Within r2SCAN, AsCuPdSbSr (P4/nmm, no. 129) is found to have a λ$_{dip}$ (reflectance) of 510 nm and a R at the reflectance dip of 20 %.
Ru5ZnSi4 (P4/mmm) was studied in r2SCAN, where its λ$_{dip}$ (reflectance) equals 570 nm and its R at the reflectance dip equals 36 %.
Within r2SCAN, InSc$_{2}$Se (R3m, no. 160) is found to have a λ$_{dip}$ (reflectance) of 390 nm and a R at the reflectance dip of 33 %.
Within r2SCAN, Mg2Pd (Fd-3m) is found to have a λ$_{dip}$ (reflectance) of 460 nm and a R at the reflectance dip of 57 %.
Cu$_{2}$Fe (I4/mmm, no. 139) was studied in r2SCAN, where its λ$_{dip}$ (reflectance) equals 460 nm and its R at the reflectance dip equals 46 %.
Within r2SCAN+rVV10, La$_{2}$SiTe (P6$_{3}$/mmc, no. 194) is found to have a λ$_{dip}$ (reflectance) of 580 nm and a R at the reflectance dip of 27 %.
BaIrAl6 (P4/mmm) was studied in r2SCAN, where its λ$_{dip}$ (reflectance) equals 440 nm and its R at the reflectance dip equals 46 %.
CaAu2Sb (Fm-3m) was studied in r2SCAN, where its λ$_{dip}$ (reflectance) equals 480 nm and its R at the reflectance dip equals 49 %.
Within r2SCAN+rVV10, Ba3Pt2Bi3 (Cmcm) is found to have a λ$_{dip}$ (reflectance) of 690 nm and a R at the reflectance dip of 34 %.
Within r2SCAN, NiPd$_{2}$Sc$_{3}$Sn$_{3}$ (P-62m, no. 189) is found to have a λ$_{dip}$ (reflectance) of 440 nm and a R at the reflectance dip of 47 %.
B$_{4}$CoHf (Pbam, no. 55) was studied in r2SCAN, where its λ$_{dip}$ (reflectance) equals 470 nm and its R at the reflectance dip equals 38 %.
MgSb$_{2}$Zr$_{6}$ (P-62m, no. 189) was studied in r2SCAN, where its λ$_{dip}$ (reflectance) equals 390 nm and its R at the reflectance dip equals 40 %.